Simulation summary

SnInAu<sub>4</sub>Sb<sub>2</sub>(100) surface (I4/mmm, tetragonal) (film 14.1 angstroms in thickness) was studied in MS-B86bl, where its work function equals 4.4 eV.
Within SG4, a Ta-for-Nb substitution (Ta<sub>Nb</sub>) (site 1 of 2) in Nb<sub>3</sub>HfC<sub>4</sub> (Cmmm, orthorhombic) (1-in-12 replacement) (remark: doubtful: it includes the strain energy of another functional's geometry) is found to have a substitution energy of -0.1 eV.
Within r2SCAN meta-GGA, a neutral Ta vacancy (site 1 of 5) in Ta5C2N3 (Cm) (30-atom cell) is found to have a density of states within about 0.4 eV of the Fermi level of 0.407 states/eV per atom.
Within r2SCAN meta-GGA, NdSbTe(001) surface (P4/nmm, tetragonal) (film 9.2 angstroms in thickness) (remark: doubtful) is found to have a density of states within about 0.2 eV of the Fermi level of 0.175 states/eV per atom and a spin polarisation near the Fermi level of 32.58 %.